Calculated properties

| crystal | symmetry | case | method | remark | result |
|---|---|---|---|---|---|
| Al3 Hf4 Zr1 | No. 187 | - | DFT-PBEsol | - | formation enthalpy -0.22 eV per atom |
| YbBiSb | Amm2 | (010) surface, 9.1 Å film | DFT-PBE | - | surface formation energy 0.68 J m⁻² |
| Bi2Sb4Se2Te7 | Cm | sheet, 1 layer | PBE+D3(BJ) | - | calculated min. direct gap 0.902 eV |
| Bi1 K2 Rb1 | No. 225 | - | r2SCAN+D3(BJ) | doubtful: it includes the strain energy of another functional's geometry | formation enthalpy -0.54 eV per atom |
| Mo1 Te4 W1 | No. 187 | I on the Te site (ITe) (next to 3 Mo), on 1 of 16 sublattice sites | DFT-r2SCAN | doubtful: it includes the strain energy of another functional's geometry | energy of substitution 1.08 eV |
| Ta1 Ti1 | No. 65 | (0 1 0) surface, t_film = 9.3 Å | MACE-MPA-0 (machine-learned potential) | - | surface formation energy 1.82 J m⁻² |
| F1 Mg1 N1 Zn1 | No. 187 | (11-20) surface, t_film = 7.0 Å | SevenNet-0 (machine-learned potential) | - | surface formation energy 0.63 J m⁻² |
| Al1 B3 N2 P2 | No. 8 | - | DFT-PBEsol | - | formation enthalpy -0.51 eV per atom |
| Al1 Co2 Fe1 | No. 123 | - | DFT-PBE | - | unit-cell edge length a 2.869 Å; c lattice constant 5.692 Å; theoretical density 7.115 g/cm^3; ⟨dNN⟩ 2.465 Å; separation of the closest pair of atoms 2.451 Å |
| Nb1 Si4 Ti3 | No. 47 | - | DFT-PBE | - | average DOS within approximately ±0.4 eV of the Fermi level 0.573 states/eV per atom |
| Ge2 Si2 Ti1 Zr1 | No. 3 | - | DFT-PBEsol | - | average DOS within approximately ±0.4 eV of the Fermi level 0.351 states/eV per atom |
| As2 In5 P2 Sb1 | No. 8 | neutral missing In atom (VIn) (site 5 of 5), 30 atoms per supercell | DFT (LDA) | - | average outward displacement of the defect's nearest neighbors -0.553 Å; largest displacement of a host atom 0.649 Å |
| L10 CoNi | - | (1 1 0) surface, t_film = 6.9 Å | EAM (force field) | - | surface formation energy 2.76 J m⁻² |
| Ag1 Al1 Te2 | No. 156 | - | DFT-PBEsol | - | unit-cell edge length a 4.400 Å; c lattice constant 7.236 Å; theoretical density 5.338 g/cm^3; ⟨dNN⟩ 2.625 Å; separation of the closest pair of atoms 2.529 Å |
| Cd1 Hg1 S2 | No. 156 | (11-20) surface, t_film = 6.2 Å | DFT-PBEsol | - | ionization energy 5.93 eV |
| Ba2ZrTiO6 | Fm-3m | neutral Zr vacancy, 40-atom cell | DFT-r2SCAN | doubtful: the moment doesn't fit the electron count, so bands are partly filled on this k-mesh | total spin magnetic moment of the cell 3.333 Bohr magnetons; highest spin magnetic moment among all atomic sites 0.404 Bohr magnetons |
| Mn2IrCoGe2 | P-6m2 | - | DFT-PBEsol | - | average DOS within approximately ±0.4 eV of the Fermi level 0.721 states/eV per atom; spin polarisation near the Fermi level -8.33 %; highest spin magnetic moment among all atomic sites 2.745 Bohr magnetons |
| N3 Nb1 Ta2 | No. 189 | (10-10) surface, t_film = 17.7 Å | DFT-PBE | - | work function 4.45 eV |
| Ge1 Na2 O4 Zn1 | No. 20 | (1 1 0) surface, t_film = 10.9 Å | DFT-PBEsol | - | conduction band minimum below the vacuum level 2.82 eV |
| monoclinic Cu2SnS3 | - | (0 1 0) surface, t_film = 17.1 Å | PET-OMAD-S (machine-learned potential) | - | surface formation energy 0.44 J m⁻² |
| BiSbTe3 | R3m | sheet, 2 layers | r2SCAN+rVV10 | doubtful | conduction band minimum below the vacuum level 4.42 eV |
| Hf1 O4 Zr1 | No. 4 | - | DFT-PBEsol | - | separation of the closest pair of atoms 2.030 Å |
| Pb2 S1 Se1 | No. 123 | (1 1 0) surface, t_film = 6.0 Å | HSEsol | - | conduction band minimum below the vacuum level 2.95 eV |
| Ni3 Pd1 | No. 59 | (1 0 0) surface, t_film = 4.1 Å | PET-OMat-S (machine-learned potential) | - | surface formation energy 1.66 J m⁻² |